With rev-vdW-DF2 on r2SCAN+rVV10 geometries, we obtain for one CO2 molecule in Si30B8O72 model of borosilicate glass with four B for every 15 Si (remark: not checked against measurements; the glass is a bond-switching model) a median permeation barrier over 5 cells (highest point on the lowest-barrier path through the glass, relative to the free gas) of 0.83 eV.
Calculations on CHCH2NH2 on Co/Si-terminated CoSi2(110) with RPBE//rev-vdW-DF2 (remark: the same calculation in rev-vdW-DF2 missed its lab check) yield an energy of formation from CH4(g), NH3(g) and H2(g) of 2.13 eV.
With PBEsol on HSE06 geometries, we obtain for the Co–Sn complex (Co_{i}–Sn_{Si}) in diamond cubic Si (charge +1, spin 1, about C2v symmetry, nucleus: Si with 4 Si at 2.35 to 2.36 Å, 4.48 Å from the atom with the most spin, mean of 2 alike) (remark: the isotropic part lacks core polarization) an isotropic hyperfine interaction with the ²⁹Si nucleus of -2.80 MHz and a b(²⁹Si) (A∥ = a + 2b) of -0.81 MHz.
With transition-state theory on rev-vdW-DF2 with r2SCAN+rVV10's prefactor, we obtain for a single Co adatom on bare rutile TiO2(110) (remark: the same calculation in r2SCAN+rVV10 missed its lab check on barriers; the adatom is metastable, as it's lower once it enters or rearranges the surface; depends on the slab's thickness) a rate constant k_hop(25 °C) per path, second easiest direction of 0.00053 s⁻¹, a rate constant k_hop(100 °C) per path, second easiest direction of 0.95 s⁻¹, a rate constant k_hop(250 °C) per path, second easiest direction of 4900 s⁻¹ and a rate constant k_hop(400 °C) per path, second easiest direction of 560000 s⁻¹.